Calculated properties

formula & symmetry & case & method & remark & result \\
\hline
Cu3Ir2O24Pt3Ru4 & No. 71 & - & r2SCAN & - & bulk modulus 239 GPa \\
Ba4TiBi4 & C2/c & - & r2SCAN+rVV10 & - & volume 41.8 Å³/atom \\
LuNd2Pt2 & No. 148 & - & r2SCAN & 4f moments left out & net magnetic moment 0.00 μB/atom \\
CaLaNO3Si & No. 62 & - & HSE06 & - & formation energy -2.73 eV/atom \\
Ga3Ge7Hf6Te2 & No. 119 & - & r2SCAN+rVV10 & - & net magnetic moment 0.00 μB/atom \\
NiSc2 & No. 227 & interstitial H atom & r2SCAN & - & binding energy of one added H atom 0.95 eV; volume that one added H atom takes up 0.1 Å³; change of the cell's net moment with one H atom added 0.00 μB \\
GaZr4N3 & P63/mmc & (10-10) surface & r2SCAN & - & work function 3.02 eV \\
Li2Cu2SiTe3Se & Cm & interstitial H & a hydrogen-like model (on r2SCAN's band mass) & a hydrogen-like estimate & defect's donor level, below the conduction-band bottom 0.04 eV; defect's deepest level, from the nearer band edge 0.04 eV \\
KO3Os & No. 65 & - & r2SCAN & - & net magnetic moment 0.00 μB/atom \\
F6TiTl2 & No. 12 & - & r2SCAN & - & density 5.98 g/cm³; energy above competing phases 24 meV/atom; cohesive energy 4.55 eV/atom \\
Ga4O7Sn & No. 31 & - & r2SCAN & - & calculated least direct gap 3.50 eV \\
KTe2W & No. 2 & - & r2SCAN+rVV10 & - & bulk modulus 54 GPa \\